First-principles data

bare TiN(100), reaction [C5H8N]* + Ru(EtCp)2 → EtCp* + [C5H8N]Ru(EtCp)* (Ru(EtCp)2 = bis(ethylcyclopentadienyl)ruthenium) at a full inhibitor layer of pentanenitrile (bound by BuCN → C5H8N* + ½ H2; 2.8 per nm²), less one molecule per cell,, 1.78 nm² cell; optB88-vdW//r2SCAN+rVV10 (remark: not checked against measurements; from a constrained structure, not a true saddle; its electronic state is in doubt; the constraint may raise the top); transition-state energy relative to the separated reactants 1.36 eV; surface reaction barrier starting from the adsorbed state 2.97 eV
aminated (001) surface of monoclinic HfO2 with bridging NH2 and OH densities of 3.8 and 3.8 nm⁻², respectively, reaction N-H* + MoO2Cl2 → N-MoO2Cl* + HCl, 1.06 nm² surface unit cell, gas-phase pressure of 10 Pa; transition-state theory on optB88-vdW//r2SCAN+rVV10 (remark: r2SCAN+rVV10 missed its lab check on sticking probabilities; a higher saddle may lie on the way; the slab has a lower form); log10(net TOF / s⁻¹) at 150 °C, without competing reactions 0.8; log10(net TOF / s⁻¹) at 250 °C, without competing reactions 3.0; log10(net TOF / s⁻¹) at 350 °C, without competing reactions 3.4; log10(net TOF / s⁻¹) at 450 °C, without competing reactions 2.8
amorphous SiO2 surface with an OH density of 4.1 nm⁻², Mo(CO)6 adsorbed on a full inhibitor layer of (dimethylamino)dimethyl(octyl)silane (bound by SiMe2(nOct)(NMe2) + H* → SiC10H23* + C2H7N; 2.8 per nm²), in-plane cell area 1.45 nm²; transition-state theory on rev-vdW-DF2//r2SCAN+rVV10 (remark: not checked against measurements; one patch of a glass that a learned potential made; the slab has a lower form; with estimated vibrations); Arrhenius activation energy of molecular desorption at 250 °C 0.54 eV; log10[k_des,mol (s⁻¹)] at 150 °C 9.9; log10[k_des,mol (s⁻¹)] at 250 °C 11.2; log10[k_des,mol (s⁻¹)] at 350 °C 12.0
amorphous Si2N2O with surface coverages of 1.7 nm⁻² for NH2, 3.4 nm⁻² for OH and 3.4 nm⁻² for NH, reaction O-[C3H9Si]* + Hf(NMe2)4 → O-Hf(NMe2)3* + [C3H9Si]NMe2 (Hf(NMe2)4 = tetrakis(dimethylamido)hafnium) at a full inhibitor layer of (dimethylamino)trimethylsilane (bound by SiMe3(NMe2) + H* → SiC3H9* + C2H7N; 2.5 per nm²), less one molecule per cell,, in-plane cell area 1.18 nm²; r2SCAN+rVV10 (remark: not checked against measurements; from a constrained structure, not a true saddle; its edge-sharing tetrahedra may be unusually reactive; one patch of a glass that a learned potential made; the slab has a lower form); transition-state energy relative to the separated reactants 1.62 eV; surface reaction barrier starting from the adsorbed state 2.45 eV
amorphous Al2O3 with 7.2 OH per nm², bis(acetylacetonato)dioxomolybdenum adsorbed on a full inhibitor layer of acetic acid (bound by AcOH + OH* → C2H3O2* + H2O; 5.4 per nm²), less one molecule per cell,, 1.11 nm² cell, gas at 10 Pa; transition-state theory on optB88-vdW//r2SCAN+rVV10 (remark: not checked against measurements; one patch of a glass that a learned potential made; the reference layer relaxed to a lower form; the slab has a lower form; with estimated vibrations); log10 of the equilibrium site occupancy (fraction of sites) by the intact molecule at 250 °C, neglecting reactions -1.6
clean (0001) facet of Ru, trihydrido(trimethylamine)aluminium adsorbed on a full inhibitor layer of butanethiol (bound by BuSH → C4H9S* + ½ H2; 5.7 per nm²), 1.57 nm² surface unit cell, gas-phase pressure of 10 Pa; transition-state theory on r2SCAN+rVV10 (remark: not checked against measurements; with estimated vibrations); log10 of the equilibrium site occupancy (fraction of sites) by the intact molecule at 250 °C, neglecting reactions -10.0
amorphous MoO3 slab with a surface OH density of 4.1 per nm², modeling the native oxide on molybdenum, reaction O-H* + Ru(EtCp)2 → O-Ru(EtCp)* + EtCpH (Ru(EtCp)2 = bis(ethylcyclopentadienyl)ruthenium) at a full inhibitor layer of butanethiol (bound by BuSH + OH* → C4H9S* + H2O; 4.1 per nm²), less one molecule per cell,, in-plane cell area 1.46 nm²; HSE06-D3(BJ)//r2SCAN+rVV10 (remark: not checked against measurements; a spectator ligand has slipped on or left its metal; from a constrained structure, not a true saddle; one patch of a glass that a learned potential made); transition-state energy relative to the separated reactants 1.34 eV; surface reaction barrier starting from the adsorbed state 2.17 eV; E_TS(inhibited) − E_TS(uninhibited), each at its best site 1.49 eV
Si0.5Ge0.5(100), with OH on each dimer's Si and H on its Ge, on alternate sides of the row versus amorphous HfO2 with 6.7 OH per nm², initial uptake of tetrakis(dimethylamido)hafnium with no inhibitor, precursor supplied at 10 Pa; transition-state theory on optB88-vdW//r2SCAN+rVV10 (no better than guessing on published processes) (remark: r2SCAN+rVV10 missed its lab check on sticking probabilities; first steps on ideal surfaces, not a film's selectivity; one patch of a glass that a learned potential made; this approach missed its lab check on selectivity; uptake on hydroxylated SiGe may be too high); log10(r(hydroxylated SiGe)/r(HfO2)) at 150 °C 0.0; log10(r(hydroxylated SiGe)/r(HfO2)) at 250 °C 0.0; log10(r(hydroxylated SiGe)/r(HfO2)) at 350 °C 0.0
Si0.5Ge0.5(100)-(2×1) slab with one H adsorbed on each atom of the surface dimers, reaction Ge-H* + SiH3Cl → Ge-SiH3* + HCl, in-plane cell area 1.22 nm²; r2SCAN+rVV10 (remark: one random arrangement of the alloy); d_Si-Ge (new bond, product state) 2.37 Å
clean (0001) facet of Co, reaction Ru(chd)(CO)3 → Ru(chd)(CO)2* + CO* (Ru(chd)(CO)3 = tricarbonyl(1,3-cyclohexadiene)ruthenium), in-plane cell area 0.84 nm²; rev-vdW-DF2//r2SCAN+rVV10 (remark: not checked against measurements; a structure isn't fully relaxed); ΔE, separated reactants → adsorbed products, annealed surface -3.09 eV
hydroxylated (0001) face of hexagonal La2O3 at an areal OH density of 10.0 nm⁻², reaction [C4H9S]* + HfCl4 → Cl* + [C4H9S]HfCl3 at a full inhibitor layer of butanethiol (bound by BuSH + OH* → C4H9S* + H2O; 5.8 per nm²), less one molecule per cell,, 1.20 nm² surface unit cell, gas-phase pressure of 10 Pa; transition-state theory on r2SCAN+rVV10 (remark: not checked against measurements; from a constrained structure, not a true saddle; other bonds change too; the slab has a lower form; the surface has many forms, and lower ones may exist; the true top may be higher; with estimated vibrations); log10(A / s⁻¹) for the reaction from the adsorbed state at 250 °C 10.0; log10 k_fwd (k_fwd in s⁻¹, adsorbed reactant) at 250 °C 2.4
bare W(110), pentakis(dimethylamido)tantalum adsorbed on a full inhibitor layer of butanethiol (bound by BuSH → C4H9S* + ½ H2; 6.1 per nm²), less one molecule per cell,, 1.48 nm² cell; r2SCAN+rVV10 (remark: the reference layer relaxed to a lower form); minimum Ta(molecule)–H(inhibitor) distance 3.30 Å; z-position of the precursor Ta relative to the top heavy atom of the undisturbed layer 3.7 Å; Bader charge of the adsorbate 0.02 e
H/Si(100)-(2×1) (1 H per dimer atom) vs a-SiO2 (OH density 4.1 nm⁻²), initial uptake of SnCl4 with no inhibitor, precursor supplied at 10 Pa; transition-state theory on HSE06-D3(BJ)//r2SCAN+rVV10 (no better than guessing on published processes) (remark: r2SCAN+rVV10 missed its lab check on sticking probabilities; first steps on ideal surfaces, not a film's selectivity; one patch of a glass that a learned potential made; the slab has a lower form; this approach missed its lab check on selectivity; uptake on H-terminated Si is rough; uptake on SiO2 may be too low); log10 of the uptake rate on H-terminated Si normalized to that on SiO2 at 250 °C -5.4; log10 of the uptake rate on H-terminated Si normalized to that on SiO2 at 400 °C -3.9; log10 of the uptake rate on H-terminated Si normalized to that on SiO2 at 550 °C -3.0
bare c-TaN(100) (distorted), reaction Ru(EtCp)2 → C14H17Ru* + H* (by C-H scission, on the surface's metal atoms; Ru(EtCp)2 = bis(ethylcyclopentadienyl)ruthenium), 1.54 nm² surface unit cell, gas-phase pressure of 10 Pa; transition-state theory on r2SCAN+rVV10 (remark: this method missed its lab check on sticking probabilities; a higher saddle may lie on the way; a structure isn't fully relaxed; the ideal slab's distortion is peculiar to this cell; with estimated vibrations); log10(A / s⁻¹) for the reaction from the adsorbed state at 250 °C 11.4; log10 k_fwd (k_fwd in s⁻¹, adsorbed reactant) at 250 °C 3.0
bare Cu(111), (benzene)(1,3-cyclohexadiene)ruthenium adsorbed, 0.88 nm² cell; optB88-vdW//r2SCAN+rVV10 (remark: not checked against measurements); adsorption energy for molecular (undissociated) adsorption, negative if favourable -0.81 eV
native oxide of Co metal (wurtzite CoO(0001) model, 5.7 bridging OH groups per nm²), reaction Ru(tmm)(CO)3 → C7H5O3Ru* + H* (by C-H scission, and then H2O leaves to the gas; Ru(tmm)(CO)3 = tricarbonyl(trimethylenemethane)ruthenium) at a full inhibitor layer of butylphosphonic acid (bound by BuPO3H2 → PC4H10O3* + H*; 2.8 per nm²), less one molecule per cell,, 1.40 nm² surface unit cell, gas-phase pressure of 10 Pa; transition-state theory on HSE06-D3(BJ)//r2SCAN+rVV10 (remark: not checked against measurements; from a constrained structure, not a true saddle; the highest top is that of the by-product's leaving; the true top may be higher; with estimated vibrations); log10 k_fwd (k_fwd in s⁻¹, adsorbed reactant) at 250 °C -5.0